DFT results

With r2SCAN meta-GGA, we obtain for Ta4Nb4Rh (I4/mmm) a resistivity times mean free path along worst axis of 13.2 ×10⁻¹⁶ Ω m². Calculations on CaY2Ag2 (P4/mbm) with r2SCAN meta-GGA yield a resistivity times mean free path along worst axis of 22.0 ×10⁻¹⁶ Ω m². Calculations on Sr2AgIn8 (P4/mmm) with r2SCAN meta-GGA yield a resistivity times mean free path along worst axis of 17.4 ×10⁻¹⁶ Ω m². Calculations on tetragonal CoIr12Mn3 (P4/mmm) with r2SCAN meta-GGA yield a resistivity times mean free path along worst axis of 12.7 ×10⁻¹⁶ Ω m² and a spin polarisation of current of -9 %. Calculations on Mn3Ni12Si (P4/mmm) with r2SCAN meta-GGA yield a resistivity times mean free path along worst axis of 15.7 ×10⁻¹⁶ Ω m² and a spin polarisation of current of 56 %. Calculations on hexagonal Al3RhSc2 (P6_3/mmc) with r2SCAN meta-GGA yield a resistivity times mean free path along worst axis of 66.8 ×10⁻¹⁶ Ω m² and a spin polarisation of current of 12 %. With r2SCAN meta-GGA, we obtain for tetragonal AsBaCu2Sb (P4/nmm) a resistivity times mean free path along worst axis of 56.5 ×10⁻¹⁶ Ω m². Calculations on ScCo3Al2 (P-3m1) with r2SCAN meta-GGA yield a resistivity times mean free path along worst axis of 25.5 ×10⁻¹⁶ Ω m². With r2SCAN meta-GGA, we obtain for tetragonal CuHf4Ir (P4/mmm) a resistivity times mean free path along worst axis of 36.9 ×10⁻¹⁶ Ω m². With r2SCAN meta-GGA, we obtain for orthorhombic AgCu2Sc6 (Immm) a resistivity times mean free path along worst axis of 33.4 ×10⁻¹⁶ Ω m² and a spin polarisation of current of -4 %. With r2SCAN meta-GGA, we obtain for tetragonal Cu2LaMg4 (P4_2/mnm) a resistivity times mean free path along worst axis of 24.8 ×10⁻¹⁶ Ω m². Calculations on Au8ZnIn2 (Immm) with r2SCAN meta-GGA yield a resistivity times mean free path along worst axis of 15.4 ×10⁻¹⁶ Ω m². With r2SCAN meta-GGA, we obtain for orthorhombic Co2IrNi3 (Cmmm) a resistivity times mean free path along worst axis of 12.2 ×10⁻¹⁶ Ω m² and a spin polarisation of current of 47 %. With r2SCAN meta-GGA, we obtain for orthorhombic B2Ni3V2 (Cmmm) a resistivity times mean free path along worst axis of 21.7 ×10⁻¹⁶ Ω m². Calculations on hexagonal Bi2PdZr6 (P-62m) with r2SCAN meta-GGA yield a resistivity times mean free path along worst axis of 62.2 ×10⁻¹⁶ Ω m². Calculations on monoclinic FeGaPt3 (C2/c) with r2SCAN meta-GGA yield a resistivity times mean free path along worst axis of 18.5 ×10⁻¹⁶ Ω m² and a spin polarisation of current of 61 %.